First-principles data

r2SCAN-D4//ωB97X-D3(BJ) run on gaseous AlFBr2, name: dibromofluoroaluminium finished: adiabatic ionization energy = 10.56 eV
CCSD(T)//ωB97X-D3(BJ) run on gaseous PdBr, name: palladium monobromide (remark: not checked against measurements) finished: vertical electron affinity = 2.21 eV, adiabatic electron affinity = 2.21 eV, anion vertical detachment energy = 2.24 eV
GGA-PBEsol run on β-gallia [C2/m, no. 12], Sb diffusing interstitially, path: the lowest for long-range travel along one line, charge +3 (remark: a rival form or path lies close; not checked against measurements) finished: lowest principal value of the saddle's elastic dipole less the ground state's orientation average (positive if it expands the crystal) = -2.5 eV, middle principal value of the saddle's elastic dipole less the ground state's orientation average (positive if it expands the crystal) = 9.2 eV, highest principal value of the saddle's elastic dipole less the ground state's orientation average (positive if it expands the crystal) = 17.3 eV
RPBE//rev-vdW-DF2 run on the reaction C2H6* → 2 CH3* on Si/Ti-terminated Ti5Si3(0001) (remark: its magnetic state may differ from rev-vdW-DF2's; the program warned about an electronic state) finished: energy of the transition state relative to the gas-phase reactant = 2.04 eV
ωB97M-V//r2SCAN+rVV10 run on amorphous SiO₂ with 4.1×10¹⁴ OH/cm², reaction O-H* + Ru(tmm)(CO)3 → O-Ru(CO)3(tmm·H)* (Ru(tmm)(CO)3 = tricarbonyl(trimethylenemethane)ruthenium) at a full inhibitor layer of 1,2,4-triazole (bound by triazole + OH* → C2H2N3* + H2O; 3.4 per nm²), less one molecule per cell,, surface cell area 1.45 nm² (remark: not checked against measurements; one patch of a glass that a learned potential made; the slab has a lower form) finished: transition-state energy (relative to the separated reactants) = 0.84 eV, activation barrier (from the adsorbed state) = 1.54 eV, shift of the transition-state energy by the inhibitor (inhibited less uninhibited surface, each at its best site) = 0.71 eV, reaction energy (from the separated reactants to the adsorbed products) = -0.50 eV
CCSD(T)//ωB97X-D3(BJ) run on dissociative electron attachment to gas-phase CHCl₂Br yielding Cl⁻ and CHClBr (remark: not checked against measurements) finished: thermochemical threshold energy at 0 K = -0.38 eV
PBE0-D3(BJ)//ωB97X-D3(BJ) run on reactant complex of the gas-phase ligand exchange RhCp(CO)2 + Al(CH3)3 → Rh(CH3)(CO)2 + Al(CH3)2Cp, calculated as a singlet (remark: not checked against measurements) finished: enthalpy at 298 K relative to the separated reactants = -52.3 kJ/mol
transition-state theory on r2SCAN+rVV10 (no better than guessing on published processes) run on Cu2O(100) with 5.6 bridging OH per nm² (a model of copper's native oxide) versus amorphous SiO2 with 4.1 OH per nm², initial uptake of pentakis(dimethylamido)tantalum with no inhibitor, precursor at 10 Pa (remark: this method missed its lab check on sticking probabilities; first steps on ideal surfaces, not a film's selectivity; one patch of a glass that a learned potential made; the slab has a lower form; this approach missed its lab check on selectivity) finished: log10 of the uptake rate on oxidised Cu over that on SiO2 (150 °C) = 0.0, log10 of the uptake rate on oxidised Cu over that on SiO2 (250 °C) = 0.0, log10 of the uptake rate on oxidised Cu over that on SiO2 (350 °C) = -0.3
r2SCAN with half a core hole run on amorphous In-Ga-Zn-O (In:Ga:Zn = 1:3:6), O atom (neighbours Ga at 1.84 Å (which has 4 O), Zn at 1.94 Å (5 O), Zn at 2.31 Å (5 O), In at 2.34 Å (6 O)), no defects, quench #1, broadening = 1 eV, energy calibrated to expt. ZnO peak (remark: such values missed their lab check; a learned potential made the glass) finished: onset of the O K-edge absorption (where the cross-section reaches 0.25 Mb) = 531.85 eV, centroid of the O K-edge absorption (over 528 to 548 eV) = 538.81 eV, peak energy of the O K-edge absorption (1st of 4 peaks) = 533.9 eV, peak energy of the O K-edge absorption (2nd of 4 peaks) = 537.1 eV, peak energy of the O K-edge absorption (3rd of 4 peaks) = 539.2 eV, peak energy of the O K-edge absorption (4th of 4 peaks) = 543.6 eV
rev-vdW-DF2 run on decomposition of adsorbed CHCCH to adsorbed CHC and adsorbed CH on N/Ti-terminated TiN(100) (remark: this method missed its lab check) finished: activation barrier from the adsorbed reactant = 2.04 eV
ωB97M(2) with measured sublimation enthalpies run on reaction MoO2I2(g) + 3 BH3(g) → Mo(s) + BHI2(g) + 2 BH2OH(g) + H2(g) (remark: the same calculation in ωB97M-V missed its lab check) finished: reaction enthalpy at 298 K = -3.92 eV
HSE06 on r2SCAN geometries run on am-In₂O₃, In atom (bonded to 5 O; to 4 O without the defect; 3.46 Å from the defect) at interstitial H (charge +1; as a hydroxyl; nearest metals In at 2.7 Å, In at 2.8 Å, In at 3.1 Å, In at 3.2 Å and In at 3.2 Å) (remark: such values missed their lab check, which had only other elements; a learned potential made the glass; includes a lasting rearrangement of the glass; the sign means little, as η is near 1) finished: quadrupole coupling C_Q of ¹¹⁵In = -275 MHz
HSE06-D3(BJ)//r2SCAN+rVV10 run on adsorbate-free m-HfO₂(1̄11), reaction Hf* + TaCl5(g) → [1 Ta in Hf's place, with 1 Cl adsorbed]* + HfCl4(g) at a top Hf atom (originally bonded to 6 O), 1.31 nm² supercell (remark: not checked against measurements) finished: reaction energy of the conversion = -1.33 eV
r2SCAN on r2SCAN+rVV10 geometries run on bare InP (110) substrate, C atom (bonded to 2 O and C) of intact adsorbed acetic acid, surface coverage 0.68 nm⁻² (remark: less sure, as electrons probably drifted into a level that the hole pulls down) finished: Bader charge of C (with the core hole, counting its charge) = 0.41 e, adsorbate's gain of Bader electrons with the core hole (which overstates the charge transfer) = 0.60
HSE06 + Boltzmann transport with a constant mean free path run on B2 CaTl, r2SCAN-optimized geometry (remark: the same calculation in r2SCAN missed its lab check) finished: ordinary weak-field Hall coefficient at 295 K (negative if electron-like) = 0.070 ×10⁻¹⁰ m³/C
GGA-PBEsol run on fcc copper, Zr at a substitutional site (remark: this method missed its lab check) finished: isotropic principal value of the elastic dipole (positive if it expands the crystal) = 11.8 eV
DFT-LDA run on strontium-doped HfO₂ in the polar Pca2_1 phase, Sr on 3.12% of cation sites with compensating V_O on 1.56% of O sites, one Hf₃₁SrO₆₃ quasi-random supercell as a single-domain (111) film, equibiaxial strain of -2%, Voigt axes set with 1 on the long axis and 3 on the polarization vector counted from the fluorite structure (remark: not checked against measurements) finished: elastic constant C11 = 445 GPa, elastic constant C22 = 399 GPa, elastic constant C33 = 377 GPa, elastic constant C23 = 136 GPa, elastic constant C13 = 148 GPa, elastic constant C12 = 187 GPa
PBEsol at r2SCAN's lattice run on HfSiO₄ (hafnium orthosilicate) [I4₁/amd, no. 141], H at an interstitial site complexed with Si-site B, C1-symmetric defect with net charge 0 finished: bond length H-O (at the defect) = 0.989 Å, distance H···O (to the nearest acceptor that the defect's H faces) = 2.252 Å, mean distance from B to 3 O neighbours (for the defect's B) = 1.415 Å
rev-vdW-DF2//r2SCAN+rVV10 run on (2×1)-reconstructed Si(100) surface with each dimer atom capped by a single H, etch step (*Si)2(*SiH)CH + HCl(g) → (*Si)2CH2 + *SiHCl (HCl breaking the C-Si dimer bond; C in place of the reacting Si atom), cell area 1.18 nm² (remark: not checked against measurements) finished: adsorption energy before reaction (negative if bound) = -0.25 eV, reaction energy (from the separated reactants to the product) = -1.73 eV
transition-state theory on rev-vdW-DF2//r2SCAN+rVV10 run on amorphous Ta₂O₅ with 4.7×10¹⁴ OH/cm², reaction [C2H5O]* + MoCl5 → Cl* + [C2H5O]MoCl4 at a full inhibitor layer of ethanol (bound by EtOH + OH* → C2H5O* + H2O; 4.7 per nm²), surface cell area 1.27 nm², p = 10 Pa (remark: not checked against measurements; a higher saddle may lie on the way; from a constrained structure, not a true saddle; in the adsorbed product the ligand only bridges to the surface; one patch of a glass that a learned potential made; the products lie above the transition state; the slab has a lower form; the top may be a constrained point on the way into the layer; with estimated vibrations) finished: log10 of the reverse rate constant in s⁻¹ (400 °C) = 6.5
r2SCAN on r2SCAN+rVV10 geometries run on bare RuAl(110), surface Ru atom (bonded to 6 Al and 4 Ru, and to Al of the adsorbate; level with the adsorbate-free surface's top heavy atom) beside reacted AlMe2(OiPr) (split into C4H10AlO (on Al and Ru) and CH3 (on Ru)), coverage 1.00 per nm² (remark: other products may be lower) finished: Bader charge of Ru (ground state) = -2.21 e, Bader charge of Ru (with the core hole, counting its charge) = -1.98 e
HSE06 (partly with r2SCAN force constants) + T-matrix and Boltzmann transport run on zinc-blende silicon carbide, Si-site Ni, q = -1, 3 unpaired spins, without phonon-carrier scattering (remark: the same calculation in r2SCAN missed its lab check on dopants that give free carriers; the defect's scattering is probably a little low; leaves out scattering by the defect's spin or reorientation; may not be converged in the phonon mesh; from a small supercell, whose images affect the defect strongly) finished: lattice thermal conductivity at 300 K (1e17 defects/cm³) = 539 W/(m K), lattice thermal conductivity at 300 K (1e18 defects/cm³) = 525 W/(m K), lattice thermal conductivity at 300 K (1e19 defects/cm³) = 444 W/(m K), lattice thermal conductivity at 300 K (1e20 defects/cm³) = 267 W/(m K), lattice thermal conductivity at 300 K (1e21 defects/cm³) = 125 W/(m K)
ωB97X-D3(BJ) run on gaseous RhCp(CO)(CNMe), name: carbonyl(cyclopentadienyl)(methyl isocyanide)rhodium finished: shortest Rh-C distance (center to ligand) = 1.843 Å, longest Rh-C distance (center to ligand) = 2.301 Å, C-Rh-C angle = 90 degrees, smallest C-Rh-Cp angle = 133 degrees, largest C-Rh-Cp angle = 137 degrees
rev-vdW-DF2//r2SCAN+rVV10 run on bare (0001) face of ruthenium, reaction AlMe2(OiPr) → AlMe(OiPr)* + Me* (AlMe2(OiPr) = isopropoxodimethylaluminium) at a full inhibitor layer of bis(dimethylamino)dimethylsilane (bound by SiMe2(NMe2)2 → SiC6H17N2* + ½ H2; 1.9 per nm²), surface cell area 1.57 nm² (remark: not checked against measurements; from a constrained structure, not a true saddle; the inhibitors move aside, over an unknown barrier; the top may be a constrained point on the way into the layer) finished: transition-state energy (relative to the separated reactants) = -0.28 eV